{"formula": "tetragonal HfSiO4", "sg": "I41/amd, #141", "case": "Ti at an interstitial site, at the chemical-potential limit giving the lowest formation energy, Δμ(Ti) = -1.25 eV (elemental reference)", "xc": "r²SCAN with HSE06 band edges", "remark": "a lower state may be missing; not checked against measurements", "defect formation energy at the valence band maximum (q = -4) [eV]": 32.19, "formation energy with the Fermi level at midgap [eV]": 3.44}
{"formula": "the reaction CH3NC(CH3)O* → CH3C(O)NCH2* + H* on Cu(111)", "xc": "rev-vdW-DF2", "remark": "this method missed its lab check", "activation energy from the adsorbed reactant [eV]": 1.40}
{"formula": "zinc-blende SiGe", "sg": "F-43m", "case": "Cr on Si's site, an ordered alloy, charge 0, spin 1, about Td symmetry, nucleus: Si with 4 Ge at 2.40 Å, 5.53 Å from the atom with the most spin, mean of 6 alike", "xc": "PBEsol on HSE06 geometries", "remark": "may be spin-contaminated", "site spin magnetisation (Voronoi-cell integration) [electrons]": -0.001}
{"formula": "amorphous In-Ga-Zn-O (In:Ga:Zn = 2:1:3)", "case": "O atom (bonded to 2 In and 2 Zn; 2.71 Å from the defect) at an O vacancy with one H 3.7 Å away (charge +1; as H on metal; the missing O was bonded to 3 In and 2 Zn; the metals nearest to the vacant site are Zn at 2.2 Å, In at 2.2 Å, In at 2.3 Å, In at 2.5 Å and Zn at 2.5 Å)", "xc": "LAK on r²SCAN geometries", "remark": "such values missed their lab check; a learned potential made the glass", "¹⁷O quadrupolar coupling constant C_Q [MHz]": 2.33}
{"formula": "extra tungsten atom in a borosilicate glass with four B to 15 Si atoms", "case": "ground-state site in each structural model, averaged over models", "xc": "HSE06 on r²SCAN geometries", "remark": "not checked against measurements; the glass is a bond-switching model", "ε(3+/2+) − Ev [eV]": 1.16, "ε(2+/+) − Ev [eV]": 2.79, "ε(+/0) − Ev [eV]": 3.54}
{"formula": "aqueous-phase process SiF3(CH2SiH3) + H3PO4 → SiH3(CH3) + SiF3(OP(O)(OH)2)", "case": "undissociated species, c = 1 mol/L, pure H2O as implicit solvent only", "xc": "DLPNO-CCSD(T)/CBS//B3LYP-D4 plus ωB97M-V/SMD solvation", "remark": "checked against only a few measurements", "Gibbs free energy of reaction at 25 °C [kJ mol⁻¹]": -61.6}
{"formula": "near-interface Ga_Si in an a-SiO2/a-InGaZnO4 stack", "case": "within a-SiO2, 1.3 Å beyond interface 1, first shell of 4 O", "xc": "TASK", "remark": "one site in one model; shallow levels aren't counted", "stable charge state across the a-InGaZnO4 band gap [e]": -1}
{"formula": "near-interface N_O after H addition in a stack of amorphous Al2O3 on (001)-oriented bixbyite In2O3", "case": "in bixbyite In2O3, 2.5 Å from interface 1", "xc": "HSE", "remark": "one site in one model; the passivant doesn't stay bonded at the defect; its depth differs with its charge", "net spin moment, q = +5 [μ_B]": 1, "largest atomic Hirshfeld spin population, on N, charge state +5 [μ_B]": 0.50}
{"formula": "hydroxylated β-Ga2O3(010), with 5.8 terminal OH and 5.8 bridging OH per nm²", "case": "reaction O-GaMe2* + H2O2 → O-GaMe(OMe)* + H2O (oxidant's insertion; following O-H* + GaMe3 → O-GaMe2* + CH4; the grafted Ga is bonded to one O and one OH of the surface), 1.37 nm² cell", "xc": "transition-state theory on ωB97M-V//r²SCAN+rVV10", "remark": "not checked against measurements", "log rate (base 10, s⁻¹ per free site) with the gas at 1 Torr as the initial state, at 200 °C": -7.0, "log rate (base 10, s⁻¹ per free site) with the gas at 1 Torr as the initial state, at 300 °C": -5.7, "log rate (base 10, s⁻¹ per free site) with the gas at 1 Torr as the initial state, at 400 °C": -4.7, "log10 of the rate coefficient in s⁻¹ for crossing the barrier out of the adsorbed state at 100 °C": -9.8, "log10 of the rate coefficient in s⁻¹ for crossing the barrier out of the adsorbed state at 200 °C": -5.0, "log10 of the rate coefficient in s⁻¹ for crossing the barrier out of the adsorbed state at 300 °C": -1.9}
{"formula": "(110)-oriented GaAs whose outermost Ga atoms each carry one OH and whose outermost As atoms each carry one H", "case": "C atom (in C2H6Al; bonded to 3 H and Al; one of 2 alike) of the adsorbed product of the step O-H* + AlMe3 → O-AlMe2* + CH4, coverage = 0.74/nm2", "xc": "r²SCAN on r²SCAN+rVV10 geometries", "remark": "the surface is metastable, as it has a lower form; the product may have lower forms", "Bader atomic charge q(C) in the electronic ground state [e]": -0.66, "Bader atomic charge q(C) in the core-hole final state, hole charge counted [e]": -1.34, "core-hole-induced increase in the adsorbate's Bader electron count (overestimates CT)": 0.10, "initial-state C 1s CLS range over like atoms (max − min) [eV]": 0.14}
{"formula": "amorphous oxide of In and Zn in the atomic ratio 2:1", "case": "O atom (bonded to 2 In and 2 Zn at 2.00 to 2.22 Å), sample 4, generated by quenching, no defect introduced", "xc": "HSE06 on r²SCAN geometries", "remark": "such values missed their lab check; a learned potential made the glass", "¹⁷O quadrupolar coupling constant C_Q [MHz]": 2.01}
{"formula": "2H-AlN", "case": "Al-site Cr, charge -1, spin 2, about C3v symmetry, nucleus: Al with 4 N at 1.85 to 1.91 Å, 3.08 Å from the atom with the most spin, mean of 3 alike", "xc": "HSE", "²⁷Al quadrupolar coupling constant [MHz]": -2.08, "electric field gradient asymmetry parameter": 0.48, "site spin magnetisation (Voronoi-cell integration) [electrons]": 0.004, "PAW-sphere s spin population of the atom [electrons]": 0.001, "PAW-sphere p spin population of the atom [electrons]": 0.001, "d contribution to the site's PAW-sphere spin magnetisation [electrons]": 0.001}
{"formula": "cubic PtAl", "sg": "P213, #198", "case": "suspended (100)-oriented film, 0.73 nm in thickness,, thickness 6 atomic layers, each face terminated by Al and Pt and cut 0.92 Å above the subsurface Al/Pt layer, ordered Cl adatoms on the top face only, areal density 4.2 nm⁻²", "xc": "PBEsol + non-self-consistent spin-orbit coupling on rescaled r²SCAN geometries", "DOS at EF per conductor atom [states/(eV atom)]": 0.259}
{"formula": "hexagonal Os", "sg": "P63/mmc, #194", "case": "La in solid solution", "xc": "optB86b-vdW on r²SCAN geometries", "remark": "the same calculation in r2SCAN missed its lab check on differences between solutes; may not be converged with the cell's size; this route is in doubt", "Q_vac (equilibrium, from the most stable site) [eV]": 4.73}
{"formula": "initially clean monoclinic WO3(001) with 2.8 HCl per nm² adsorbed", "case": "reaction HCl(g) → HCl(surface, split or whole), 1.08 nm² slab cell", "xc": "RPBE//r²SCAN+rVV10", "remark": "not checked against measurements", "mean ΔE_rxn from zero up to this coverage [eV]": 0.05, "coverage-averaged reaction energy, 1.8 nm⁻² → this coverage [eV]": 0.07}
{"formula": "initially bare Nb(110), after adsorbing 1.1 H per nm²", "case": "0.92 nm² cell", "xc": "RPBE//r²SCAN+rVV10", "remark": "r2SCAN+rVV10 missed its lab check on level shifts", "work function Φ [eV]": 4.36, "work function shift with respect to the unmodified surface [eV]": -0.02}